First-principles data

Formula, Case, Method, Remark, Result
"initially bare α-Al2O3(0001), then modified (O replaced by 2 Cl: 5.1 per nm²)", "recoil ejection of AlCl from the surface, kick along the outward normal to the group fragment of 1 Al and 1 Cl as a whole with ligands that it shared with its neighbours, which has 2 Al-O, 2 Al-Cl and 1 Cl-Al bonds to the surface and whose Al lies 4.32 Å below the highest atom, 1.37 nm² cell at 0 K, one trajectory after a recoil of 9.972 eV", r2SCAN molecular dynamics, "may be off, as the trajectory didn't conserve energy well", ΔE_pot at 9.49 fs 1.62 eV; ΔE_pot at 21.61 fs 3.70 eV; ΔE_pot at 35.12 fs 4.94 eV; ΔE_pot at 53.47 fs 6.26 eV; ΔE_pot at 87.62 fs 5.69 eV; ΔE_pot at 124.42 fs 5.42 eV
S-modified Mo(100) (1.3 S nm⁻² added to the bare surface), "recoil ejection of Mo from the surface, kick along the outward normal to Mo, 9 Mo-Mo and 1 Mo-S bonds to the surface, 1.42 Å below the highest atom, 0.79 nm² cell at 0 K, one trajectory at 7.485 eV recoil", r2SCAN molecular dynamics, -, ΔE_pot at 160.99 fs 6.34 eV; ΔE_pot at 207.7 fs 6.49 eV
chlorinated HfO2(-111) (monoclinic) with 2.3 terminal Cl and 6.9 bridging Cl per square nanometre, "recoil ejection of HfCl from the surface, outward-normal kick to the whole HfCl group incl. shared ligands, 4 Hf-O, 2 Hf-Cl and 2 Cl-Hf bonds to the surface, Hf 2.16 Å below the highest atom, 1.31 nm² cell, 0 K, one trajectory, 22.87 eV recoil", r2SCAN molecular dynamics, "may be off, as the trajectory didn't conserve energy well", ΔE_pot at 13.06 fs 1.94 eV; ΔE_pot at 23.65 fs 3.44 eV; ΔE_pot at 37.15 fs 3.76 eV; ΔE_pot at 51.36 fs 5.96 eV; ΔE_pot at 65.86 fs 8.75 eV; ΔE_pot at 85.14 fs 12.20 eV
F/Si(100) at a coverage of 13.5 atoms/nm² (starting from the clean p(2×2) buckled-dimer surface), "one impact of a neutral 25 eV H atom, perpendicular impact on a slab at 0 K, lateral offsets of 0.72 Å from F lying 1.0 Å above the uppermost host atom and 1.81 Å from Si lying 0.2 Å below it, depth positive below that atom", r2SCAN molecular dynamics, "one trajectory, not a mean", ΔE_pot at 5.7 fs 1.44 eV; ΔE_pot at 6.6 fs 1.36 eV; ΔE_pot at 12.5 fs 14.81 eV; ΔE_pot at 15.4 fs 0.23 eV; ΔE_pot at 25.3 fs 2.35 eV; ΔE_pot at 34.7 fs 1.45 eV
clean VN(100) surface, "recoil ejection of V from the surface, 8.125 eV V recoil perpendicular to and away from the surface, site 0.33 Å below the outermost atom, 5 V–N surface bonds, cell area 0.67 nm², 0 K, one run", r2SCAN molecular dynamics, -, ΔE_pot at 9.58 fs 0.78 eV; ΔE_pot at 20.09 fs 1.75 eV; ΔE_pot at 29.65 fs 2.93 eV; ΔE_pot at 43.39 fs 4.74 eV; ΔE_pot at 60.09 fs 5.77 eV; ΔE_pot at 82.55 fs 6.59 eV
bare MgO(100), "one impact of a neutral 35 eV Ar atom, incident along the normal, aimed at a point 0.1 Å from the highest Mg atom, on a line that passes 0.10 Å from Mg at the top and 0.09 Å from O 2.1 Å below the top, slab at 0 K, depths below the host's highest atom, negative above it", r2SCAN molecular dynamics, "the total energy wasn't well conserved; one trajectory, not a mean", ΔE_pot at 1 fs -0.03 eV; ΔE_pot at 6 fs -0.05 eV; ΔE_pot at 11 fs 0.00 eV; ΔE_pot at 16 fs 0.91 eV; ΔE_pot at 21.3 fs 10.07 eV; ΔE_pot at 23.7 fs 15.62 eV
isolated h-BN monolayer, "one impact of a neutral 15 eV Ar atom, incident along the normal, aimed at a point 0.1 Å from the middle of the widest gap between the top atoms, on a line that passes 1.35 Å from N at the top and 1.38 Å from B at the top, slab at 0 K, depths below the host's highest atom, negative above it", r2SCAN molecular dynamics, "one trajectory, not a mean", ΔE_pot at 1.3 fs -0.02 eV; ΔE_pot at 8.9 fs 0.29 eV; ΔE_pot at 16.6 fs 2.45 eV; ΔE_pot at 26.7 fs 8.90 eV; ΔE_pot at 62.9 fs 7.59 eV; ΔE_pot at 87.6 fs 5.24 eV
rearranged amorphous Si3N4 with F and NH, "one impact of a neutral 15 eV Ar atom, incident along the surface normal, impact point 0.1 Å from the centre of the widest gap among the topmost atoms, path 0.24 Å from H at 1.7 Å below the top and 0.37 Å from N at 2.5 Å below the top, substrate at 0 K, depths relative to the highest host atom, positive downward", r2SCAN molecular dynamics, "the total energy wasn't well conserved; one trajectory, not a mean; a learned potential made the glass", ΔE_pot at 1.3 fs -0.04 eV; ΔE_pot at 8.8 fs 0.01 eV; ΔE_pot at 16.3 fs 0.88 eV; ΔE_pot at 24.3 fs 3.69 eV; ΔE_pot at 29.4 fs 5.32 eV; ΔE_pot at 36.6 fs 5.35 eV